With HSE06+D3(BJ), we obtain for AlSeCl7 (P1, No. 1) a theoretical energy gap of 4.2 eV.
With DFT (PBEsol), we obtain for Ag6AsPO8 (R3, No. 146) a theoretical energy gap of 0.5 eV.
With vdW-DF2, we obtain for GaIn4P2As3 (R3m, No. 160) a theoretical energy gap of 0.0 eV.
With r2SCAN50, we obtain for La6O6SeS2 (P-31m, No. 162) a theoretical energy gap of 6.4 eV.
With AM05, we obtain for WNb (Cmme, No. 67) a theoretical energy gap of 0.0 eV.
Calculations on Co3Ge2S2 (R-3m, No. 166) (+6.75% shear strain between [0001] and [1-100]) with HSE06 hybrid DFT yield a theoretical energy gap of 0.0 eV.
Calculations on Ir2PtAl3 (P4/mmm, No. 123) (on the lattice of Co2PtAl3) with HSE06 hybrid DFT yield a theoretical energy gap of 0.0 eV.
With DFT (PBEsol), we obtain for CaTeO3 (P21/c) a theoretical energy gap of 3.4 eV.